Calculated properties

r²SCAN run on SrAg3Al2 (P6/mmm), +3% uniaxial strain along [0001] finished: lattice parameter a = 5.738 Å, c lattice constant = 4.394 Å, density = 6.166 g/cm³, avg. NN distance rNN = 2.845 Å, smallest first-neighbour distance of silver = 2.752 Å, maximum first-shell Ag–neighbour separation r_max = 2.869 Å
HSE run on ordered Cd0.2Zn0.8O (I4/mmm, no. 139), +2% biaxial strain in the (001) plane finished: lattice parameter a = 3.187 Å, c lattice constant = 21.31 Å, density = 6.965 g/cm³, avg. NN distance rNN = 2.076 Å, smallest first-neighbour distance of zinc = 2.025 Å, maximum first-shell Zn–neighbour separation r_max = 2.258 Å